Simulation summary

DFT (PBE) gives rhombohedral K<sub>3</sub>LuCl<sub>6</sub> (space group R-3) an E<sub>form</sub> of -2.15 eV per atom.
r²SCAN+U predicts that monoclinic NbSbO<sub>4</sub> (space group Cc) has an E<sub>form</sub> of -2.40 eV per atom.
DFT (r2SCAN) gives K₃O₃RbSn (space group P1, no. 1) an E<sub>form</sub> of -1.41 eV per atom.
DFT (r2SCAN) predicts that F₆Li₂RbY (space group P2₁/m, no. 11) has an E<sub>form</sub> of -3.61 eV per atom.
DFT (PBE) gives monoclinic CrPSe<sub>3</sub> (space group C2/m) an E<sub>form</sub> of -0.27 eV per atom.
HSE06+D3 predicts that monoclinic Hg<sub>3</sub>S<sub>2</sub> (space group C2) has an E<sub>form</sub> of -0.17 eV per atom.
r²SCAN+U gives rhombohedral CsMnVO<sub>4</sub> (space group R-3m) an E<sub>form</sub> of -2.33 eV per atom.
DFT (r2SCAN) gives SrMg2Hf3N6 (space group P-3m1) an E<sub>form</sub> of -1.62 eV per atom.